DFT results

Q: What does r2SCAN ΔSCF give for a Zn atom (with a share of the trapped electrons; neighbours O at 1.92, 2.07 and 2.34 Å; nearest metal In at 2.53 Å; 4.04 Å from the defect) at interstitial H (charge -1; as a hydroxyl; nearest metals Zn at 2.3 Å, Zn at 2.4 Å, Ga at 2.6 Å, Zn at 2.8 Å and Ga at 3.1 Å) in non-crystalline In–Ga–Zn oxide with [In]:[Ga]:[Zn] = 1:2:1 (remark: not checked against measurements; a learned potential made the glass; metals trap two of the electrons, and in HSE06 such forms are almost never as stable as charge +1; without the cell's charged background, about 0.2 eV higher per unit of positive charge)?
A: The XPS chemical shift ΔEb of the Zn 2p level relative to its mean in the defect-free film is 0.19 eV.

Q: What does r2SCAN ΔSCF give for the nearest metal to an H on metal at an O vacancy holding one H (charge -1; with two electrons trapped on metals) in amorphous In-Ga-Zn oxide (In:Ga:Zn = 1:1:4) (remark: not checked against measurements; a learned potential made the glass; without the cell's charged background, about 0.2 eV higher per unit of positive charge; most sites may ionize in a larger cell; some sites include a lasting rearrangement of the glass; most sites are probably less stable than at charge +1)?
A: The mean Zn 2p binding-energy shift of the 3 sites coordinated by 2 O and 1 H, referenced to the mean for Zn in the defect-free film is 0.36 eV and the mean Zn 2p binding-energy shift of the 12 sites coordinated by 3 O and 1 H, referenced to the mean for Zn in the defect-free film is 0.12 eV.

Task: estimate the r2SCAN ΔSCF result for a Zn atom (with a share of the trapped electrons; neighbours O at 1.93, 1.95 and 2.08 Å; nearest metal Zn at 2.44 Å; 1.69 Å from the defect) at an O vacancy with one H 3.7 Å away (charge -1; as H on metal; the missing O was bonded to 4 Zn; the metals nearest to the vacant site are Zn at 1.3 Å, Zn at 1.7 Å, Zn at 1.7 Å, Zn at 2.8 Å and In at 3.3 Å) in amorphous InZnO_x (In/Zn = 1/3) (remark: not checked against measurements; a learned potential made the glass; it may ionize in a larger cell; metals trap two of the electrons, and in HSE06 such forms are almost never as stable as charge +1; includes a lasting rearrangement of the glass; without the cell's charged background, about 0.2 eV higher per unit of positive charge).
Answer: XPS chemical shift ΔEb of the Zn 2p level relative to its mean in the defect-free film -0.24 eV

Q: What does LAK ΔSCF on r2SCAN geometries give for a Zn atom (with a share of the trapped electrons; neighbours O at 1.94, 2.12 and 2.13 Å; nearest metal Ga at 2.39 Å; 4.01 Å from the defect) at interstitial H (charge -1; as a hydroxyl; nearest metals Ga at 2.5 Å, Zn at 2.5 Å, Ga at 2.5 Å, Ga at 2.7 Å and Ga at 2.8 Å) in amorphous GaZnO_x (Ga/Zn = 2/1) (remark: not checked against measurements; a learned potential made the glass; metals trap two of the electrons; without the cell's charged background, about 0.2 eV higher per unit of positive charge)?
A: The XPS chemical shift ΔEb of the Zn 2p level relative to its mean in the defect-free film is 0.31 eV.

Task: estimate the LAK ΔSCF on r2SCAN geometries result for a Zn atom (with a share of the trapped electrons; neighbours O at 1.99, 2.13 and 2.15 Å; H at 2.20 Å; nearest metal Zn at 2.53 Å; 1.63 Å from the defect) at an O vacancy holding one H (charge -1; as H on metal; the missing O was bonded to 1 In, 1 Ga and 2 Zn; nearest metals Zn at 1.6 Å, Zn at 1.8 Å, Ga at 2.2 Å, In at 2.3 Å and Zn at 2.6 Å) in non-crystalline In–Ga–Zn oxide with [In]:[Ga]:[Zn] = 1:3:6 (remark: not checked against measurements; a learned potential made the glass; it may ionize in a larger cell; metals trap two of the electrons, and in HSE06 such forms are almost never as stable as charge +1; without the cell's charged background, about 0.2 eV higher per unit of positive charge).
Answer: XPS chemical shift ΔEb of the Zn 2p level relative to its mean in the defect-free film -0.24 eV

Q: What does HSE06 ΔSCF on r2SCAN geometries give for a Zn atom (neighbours O at 1.90, 2.03 and 2.06 Å; H at 1.70 Å; nearest metal Zn at 2.83 Å; 1.7 Å from the defect) at two interstitial H from a split H2 (charge 0; as one H on metal and a hydroxyl; the metals nearest to either H are Zn at 1.7 Å, In at 2.1 Å, In at 2.6 Å, In at 2.8 Å and In at 2.9 Å) in amorphous InZnO_x (In/Zn = 2/1) (remark: not checked against measurements; a learned potential made the glass)?
A: The XPS chemical shift ΔEb of the Zn 2p level relative to its mean in the defect-free film is 0.12 eV.

Task: estimate the HSE06 ΔSCF on r2SCAN geometries result for a Zn atom (with a share of the trapped electrons; neighbours O at 1.94, 2.07 and 2.16 Å; nearest metal Zn at 2.45 Å; 4.13 Å from the defect) at interstitial H (charge -1; as a hydroxyl; nearest metals Zn at 2.5 Å, Zn at 2.6 Å, Zn at 2.7 Å, Zn at 2.8 Å and Zn at 2.9 Å) in amorphous Ga-Zn oxide (Ga:Zn = 1:5) (remark: not checked against measurements; a learned potential made the glass; metals trap two of the electrons, and in HSE06 such forms are almost never as stable as charge +1; includes a lasting rearrangement of the glass; without the cell's charged background, about 0.2 eV higher per unit of positive charge).
Answer: XPS chemical shift ΔEb of the Zn 2p level relative to its mean in the defect-free film 0.05 eV

Task: estimate the HSE06 ΔSCF on r2SCAN geometries result for antisite S on the Zn sublattice (S_Zn) in zinc-blende ZnS (charge 0, atom: Zn with 4 S at 2.25 to 2.37 Å, 4.5 Å from the defect) (remark: such values missed their lab check, which had only other elements).
Answer: EB(Zn 2p) − EB(Zn 2p, perfect crystal) -0.32 eV

Q: What does LAK ΔSCF on r2SCAN geometries give for a Zn atom (with a share of the trapped electrons; neighbours O at 2.00, 2.18 and 2.19 Å; nearest metal Ga at 2.52 Å; 1.5 Å from the defect) at an O vacancy (charge 0; the missing O was bonded to 2 Ga and 1 Zn; nearest metals Zn at 1.5 Å, Ga at 1.9 Å, Ga at 2.4 Å, Zn at 3.2 Å and Zn at 3.4 Å) in amorphous Ga-Zn oxide (Ga:Zn = 1:2) (remark: not checked against measurements; a learned potential made the glass)?
A: The XPS chemical shift ΔEb of the Zn 2p level relative to its mean in the defect-free film is 0.59 eV.

Task: estimate the HSE06 ΔSCF on r2SCAN geometries result for a Zn atom (neighbours O at 1.88, 1.97, 1.98 and 2.10 Å; nearest metal Ga at 2.86 Å) in non-crystalline In–Ga–Zn oxide with [In]:[Ga]:[Zn] = 1:4:1 (defect-free, quenched sample 3) (remark: not checked against measurements; a learned potential made the glass).
Answer: XPS chemical shift ΔEb of the Zn 2p level relative to its mean in the defect-free film -0.10 eV

Q: What does r2SCAN ΔSCF give for a Zn atom (with a share of the trapped electrons; neighbours O at 1.96, 2.02 and 2.04 Å; nearest metal In at 2.55 Å; 2.52 Å from the defect) at an O vacancy holding one H (charge -1; as H on metal; the missing O was bonded to 4 Zn; nearest metals Zn at 1.9 Å, Zn at 1.9 Å, Zn at 2.0 Å, Zn at 2.5 Å and In at 3.0 Å) in amorphous InZnO_x (In/Zn = 1/5) (remark: not checked against measurements; a learned potential made the glass; it may ionize in a larger cell; metals trap two of the electrons, and in HSE06 such forms are almost never as stable as charge +1; without the cell's charged background, about 0.2 eV higher per unit of positive charge)?
A: The XPS chemical shift ΔEb of the Zn 2p level relative to its mean in the defect-free film is 0.17 eV.